Simulation summary

crystal, symmetry, system, functional, remark, result
LaPdSi2, Cmcm, "+2.25% biaxial strain in the (001) plane, other dimensions held", HSE06, "doubtful: the k-mesh, or the interpolation on it, may be too coarse", density of states within about 0.2 eV of the Fermi level 0.355 states/eV per atom
CsTcF₆, "R3̄m, no. 166", -, PBEsol, "doubtful: the average over energy may be far from the value at the Fermi level itself, and can even change the other way", density of states within about 0.2 eV of the Fermi level 1.924 states/eV per atom
ScPd₂Ga₄, "R3̄m, no. 166", +1% uniaxial strain parallel to [112̄0], HSE12s, -, "density of states within about 0.2 eV of the Fermi level 0.286 states/eV per atom; energy relative to the unstrained cell 0.530 meV/atom; uniaxial stress, positive in tension 1.038 GPa"
NbCrPt₆, "P6̄m2, no. 187", -, HSE06, -, density of states within about 0.2 eV of the Fermi level 0.472 states/eV per atom; spin polarisation near the Fermi level 29.65 %; largest spin moment on one atom 3.485 μB
InAl₃N₂As₂, "Cm, no. 8", -, LAK, "doubtful: the average over energy may be far from the value at the Fermi level itself, and can even change the other way", density of states within about 0.2 eV of the Fermi level 0.028 states/eV per atom
Sc₂W, "I4/mmm, no. 139", -, r2SCAN+SOC, -, density of states within about 0.2 eV of the Fermi level 1.425 states/eV per atom; mean Fermi velocity 2.893 10⁵ m/s
alpha-nickel monosulfide, "P6₃/mmc, no. 194", (0001) plane strained biaxially by -1.5%, PBEsol, -, "density of states within about 0.2 eV of the Fermi level 0.616 states/eV per atom; mean Fermi velocity 3.626 10⁵ m/s; energy relative to the unstrained cell 4.615 meV/atom; mean in-plane stress, positive in tension -3.752 GPa"
CrCoGe, P-62m, -, LDA, -, density of states within about 0.2 eV of the Fermi level 1.070 states/eV per atom; spin polarisation near the Fermi level 28.01 %; largest spin moment on one atom 1.736 μB